First-principles data

## free pair of neutral zirconium and rhenium atoms, lowest electronic state found, relative to the separate atoms
scalar-relativistic Hartree-Fock results
remark: not checked against measurements
interaction energy (0.8 Å apart): 619.7 eV
interaction energy (0.9 Å apart): 372.4 eV
interaction energy (1 Å apart): 225.5 eV

## free pair of neutral helium and ruthenium atoms, lowest electronic state found, relative to the separate atoms
scalar-relativistic PBE0 results
remark: not checked against measurements
interaction energy (1.3 Å apart): 3.534 eV
interaction energy (1.4 Å apart): 2.289 eV
interaction energy (1.5 Å apart): 1.605 eV
interaction energy (1.6 Å apart): 1.253 eV
interaction energy (1.8 Å apart): 0.794 eV
interaction energy (2 Å apart): 0.479 eV

## free pair of neutral lithium and gallium atoms, lowest electronic state found, relative to the separate atoms
scalar-relativistic CCSD(T) results
remark: not checked against measurements
interaction energy (2.2 Å apart): -0.434 eV

## free pair of neutral iron and indium atoms, lowest electronic state found, relative to the separate atoms
scalar-relativistic r²SCAN results
remark: not checked against measurements
interaction energy (0.7 Å apart): 600.6 eV
interaction energy (0.8 Å apart): 363.3 eV
interaction energy (0.9 Å apart): 231.6 eV
interaction energy (1 Å apart): 150.2 eV
interaction energy (1.1 Å apart): 98.45 eV
interaction energy (1.2 Å apart): 64.24 eV

## an isolated pair of neutral Pd and W atoms, lowest electronic state found, relative to the separate atoms
scalar-relativistic ωB97M-V results
remark: not checked against measurements; lacks spin-orbit coupling, which matters here
interaction energy (1.8 Å apart): 3.211 eV
interaction energy (2 Å apart): -0.139 eV
interaction energy (2.2 Å apart): -1.355 eV

## free pair of neutral sulfur and lanthanum atoms, lowest electronic state found, relative to the separate atoms
scalar-relativistic MP2 results
remark: not checked against measurements
interaction energy (0.9 Å apart): 239.8 eV
interaction energy (1 Å apart): 163.0 eV
interaction energy (1.1 Å apart): 110.8 eV
interaction energy (1.2 Å apart): 73.91 eV
interaction energy (1.3 Å apart): 48.31 eV
interaction energy (1.4 Å apart): 30.81 eV

## free pair of neutral chlorine and cobalt atoms, lowest electronic state found, relative to the separate atoms
scalar-relativistic Hartree-Fock results
remark: not checked against measurements
interaction energy (1.8 Å apart): -0.559 eV

## an isolated pair of neutral O and Hg atoms, lowest electronic state found, relative to the separate atoms
scalar-relativistic LDA results
remark: not checked against measurements
interaction energy (1.1 Å apart): 38.42 eV
interaction energy (1.2 Å apart): 21.75 eV
interaction energy (1.3 Å apart): 11.52 eV
interaction energy (1.4 Å apart): 5.380 eV
interaction energy (1.5 Å apart): 1.814 eV
interaction energy (1.6 Å apart): -0.143 eV

## free pair of neutral chlorine and scandium atoms, lowest electronic state found, relative to the separate atoms
scalar-relativistic Hartree-Fock results
remark: not checked against measurements
interaction energy (1.6 Å apart): 5.884 eV
interaction energy (1.8 Å apart): 0.247 eV
interaction energy (2 Å apart): -2.448 eV

## free pair of neutral niobium and iridium atoms, lowest electronic state found, relative to the separate atoms
scalar-relativistic CCSD(T) results
remark: not checked against measurements
interaction energy (0.45 Å apart): 5078.6 eV
interaction energy (0.5 Å apart): 3586.7 eV
interaction energy (0.6 Å apart): 1922.2 eV
interaction energy (0.7 Å apart): 1106.5 eV
interaction energy (0.8 Å apart): 651.5 eV
interaction energy (0.9 Å apart): 385.1 eV

## free pair of neutral sulfur and chromium atoms, lowest electronic state found, relative to the separate atoms
scalar-relativistic Hartree-Fock results
remark: not checked against measurements
interaction energy (0.2 Å apart): 7422.1 eV
interaction energy (0.25 Å apart): 4762.3 eV
interaction energy (0.3 Å apart): 3128.2 eV
interaction energy (0.35 Å apart): 2126.3 eV
interaction energy (0.4 Å apart): 1502.7 eV
interaction energy (0.45 Å apart): 1091.3 eV

## an isolated pair of neutral Ca and Ru atoms, lowest electronic state found, relative to the separate atoms
scalar-relativistic CCSD(T) results
remark: not checked against measurements
interaction energy (0.3 Å apart): 6153.7 eV
interaction energy (0.35 Å apart): 4188.2 eV
interaction energy (0.4 Å apart): 2908.1 eV
interaction energy (0.45 Å apart): 2089.8 eV
interaction energy (0.5 Å apart): 1541.0 eV
interaction energy (0.6 Å apart): 886.8 eV

## free pair of neutral potassium and titanium atoms, lowest electronic state found, relative to the separate atoms
scalar-relativistic PBE0 results
remark: not checked against measurements
interaction energy (1.1 Å apart): 56.95 eV
interaction energy (1.2 Å apart): 38.91 eV
interaction energy (1.3 Å apart): 26.75 eV
interaction energy (1.4 Å apart): 18.33 eV
interaction energy (1.5 Å apart): 12.49 eV
interaction energy (1.6 Å apart): 8.473 eV

## free pair of neutral beryllium and aluminum atoms, lowest electronic state found, relative to the separate atoms
scalar-relativistic Hartree-Fock results
remark: not checked against measurements
interaction energy (0.6 Å apart): 108.5 eV
interaction energy (0.7 Å apart): 67.77 eV
interaction energy (0.8 Å apart): 45.02 eV
interaction energy (0.9 Å apart): 31.56 eV
interaction energy (1 Å apart): 22.95 eV
interaction energy (1.1 Å apart): 16.98 eV

## free pair of neutral neon and platinum atoms, lowest electronic state found, relative to the separate atoms
scalar-relativistic Hartree-Fock results
remark: not checked against measurements
interaction energy (0.6 Å apart): 636.9 eV
interaction energy (0.7 Å apart): 369.2 eV
interaction energy (0.8 Å apart): 224.5 eV

## free pair of neutral silicon and bismuth atoms, lowest electronic state found, relative to the separate atoms
scalar-relativistic MP2 results
remark: not checked against measurements
interaction energy (0.5 Å apart): 1726.5 eV
interaction energy (0.6 Å apart): 984.3 eV
interaction energy (0.7 Å apart): 598.1 eV
interaction energy (0.8 Å apart): 367.9 eV
interaction energy (0.9 Å apart): 228.8 eV

## free pair of neutral vanadium and palladium atoms, lowest electronic state found, relative to the separate atoms
scalar-relativistic CCSD(T) results
remark: not checked against measurements
interaction energy (0.3 Å apart): 7057.5 eV
interaction energy (0.35 Å apart): 4732.5 eV
interaction energy (0.4 Å apart): 3306.5 eV
interaction energy (0.45 Å apart): 2377.2 eV
interaction energy (0.5 Å apart): 1753.5 eV
interaction energy (0.6 Å apart): 989.7 eV

## an isolated pair of neutral As and Pb atoms, lowest electronic state found, relative to the separate atoms
scalar-relativistic ωB97M-V results
remark: not checked against measurements; lacks spin-orbit coupling, which matters here
interaction energy (1.1 Å apart): 144.6 eV
interaction energy (1.2 Å apart): 92.09 eV
interaction energy (1.3 Å apart): 59.16 eV
interaction energy (1.4 Å apart): 37.98 eV
interaction energy (1.5 Å apart): 24.08 eV
interaction energy (1.6 Å apart): 14.84 eV

## free pair of neutral oxygen and neon atoms, lowest electronic state found, relative to the separate atoms
scalar-relativistic CCSD(T) results
remark: not checked against measurements
interaction energy (1.3 Å apart): 4.906 eV
interaction energy (1.4 Å apart): 3.887 eV
interaction energy (1.5 Å apart): 3.262 eV
interaction energy (1.6 Å apart): 2.138 eV
interaction energy (1.8 Å apart): 0.904 eV
interaction energy (2 Å apart): 0.369 eV

## an isolated pair of neutral Cl and Hg atoms, lowest electronic state found, relative to the separate atoms
scalar-relativistic CCSD(T) results
remark: not checked against measurements
interaction energy (1.6 Å apart): 10.71 eV
interaction energy (1.8 Å apart): 3.416 eV
interaction energy (2 Å apart): 0.370 eV
interaction energy (2.2 Å apart): -0.711 eV

## free pair of neutral molybdenum and cesium atoms, lowest electronic state found, relative to the separate atoms
scalar-relativistic PBE0 results
remark: not checked against measurements
interaction energy (0.8 Å apart): 653.7 eV
interaction energy (0.9 Å apart): 418.6 eV
interaction energy (1 Å apart): 276.3 eV
interaction energy (1.1 Å apart): 184.6 eV
interaction energy (1.2 Å apart): 124.2 eV
interaction energy (1.3 Å apart): 84.33 eV

## free pair of neutral sulfur and iodine atoms, lowest electronic state found, relative to the separate atoms
scalar-relativistic ωB97M-V results
remark: not checked against measurements
interaction energy (2 Å apart): -1.190 eV
interaction energy (2.2 Å apart): -2.273 eV

## free pair of neutral magnesium and iridium atoms, lowest electronic state found, relative to the separate atoms
scalar-relativistic PBE0 results
remark: not checked against measurements
interaction energy (0.25 Å apart): 8733.3 eV
interaction energy (0.3 Å apart): 5569.1 eV
interaction energy (0.35 Å apart): 3735.1 eV
interaction energy (0.4 Å apart): 2605.6 eV
interaction energy (0.45 Å apart): 1861.8 eV
interaction energy (0.5 Å apart): 1349.5 eV

## free pair of neutral calcium and bismuth atoms, lowest electronic state found, relative to the separate atoms
scalar-relativistic ωB97M-V results
remark: not checked against measurements
interaction energy (0.3 Å apart): 9458.1 eV
interaction energy (0.35 Å apart): 6369.1 eV
interaction energy (0.4 Å apart): 4397.4 eV
interaction energy (0.45 Å apart): 3123.3 eV
interaction energy (0.5 Å apart): 2287.0 eV
interaction energy (0.6 Å apart): 1303.8 eV

## free pair of neutral oxygen and tantalum atoms, lowest electronic state found, relative to the separate atoms
scalar-relativistic r²SCAN results
remark: not checked against measurements; lacks spin-orbit coupling, which matters here
interaction energy (0.8 Å apart): 142.7 eV
interaction energy (0.9 Å apart): 79.16 eV
interaction energy (1 Å apart): 43.00 eV
interaction energy (1.1 Å apart): 21.62 eV
interaction energy (1.2 Å apart): 8.406 eV
interaction energy (1.3 Å apart): 0.339 eV

## free pair of neutral barium and lutetium atoms, lowest electronic state found, relative to the separate atoms
scalar-relativistic ωB97M-V results
remark: not checked against measurements
interaction energy (0.4 Å apart): 8441.8 eV
interaction energy (0.45 Å apart): 5809.6 eV
interaction energy (0.5 Å apart): 4133.4 eV
interaction energy (0.6 Å apart): 2247.1 eV
interaction energy (0.7 Å apart): 1277.6 eV
interaction energy (0.8 Å apart): 756.4 eV

## free pair of neutral germanium and mercury atoms, lowest electronic state found, relative to the separate atoms
scalar-relativistic PBE0 results
remark: not checked against measurements
interaction energy (0.8 Å apart): 545.8 eV
interaction energy (0.9 Å apart): 339.8 eV
interaction energy (1 Å apart): 214.3 eV
interaction energy (1.1 Å apart): 134.6 eV
interaction energy (1.2 Å apart): 84.97 eV
interaction energy (1.3 Å apart): 54.05 eV

## an isolated pair of neutral Be and Pt atoms, lowest electronic state found, relative to the separate atoms
scalar-relativistic LDA results
remark: not checked against measurements; lacks spin-orbit coupling, which matters here
interaction energy (0.7 Å apart): 162.4 eV
interaction energy (0.8 Å apart): 96.47 eV
interaction energy (0.9 Å apart): 57.53 eV
interaction energy (1 Å apart): 33.46 eV
interaction energy (1.1 Å apart): 18.53 eV
interaction energy (1.2 Å apart): 9.253 eV

## free pair of neutral helium and mercury atoms, lowest electronic state found, relative to the separate atoms
scalar-relativistic MP2 results
remark: not checked against measurements
interaction energy (2.4 Å apart): 0.266 eV
interaction energy (2.6 Å apart): 0.134 eV
interaction energy (2.8 Å apart): 0.062 eV
interaction energy (3 Å apart): 0.025 eV

## free pair of neutral potassium and chromium atoms, lowest electronic state found, relative to the separate atoms
scalar-relativistic MP2 results
remark: not checked against measurements
interaction energy (1.8 Å apart): 4.127 eV

## free pair of neutral gallium and technetium atoms, lowest electronic state found, relative to the separate atoms
scalar-relativistic Hartree-Fock results
remark: not checked against measurements
interaction energy (2.2 Å apart): 0.806 eV

## free pair of neutral magnesium and zirconium atoms, lowest electronic state found, relative to the separate atoms
scalar-relativistic r²SCAN results
remark: not checked against measurements; r2SCAN's free Zr atom has a configuration that isn't the lowest in CCSD(T)
interaction energy (2.6 Å apart): -0.382 eV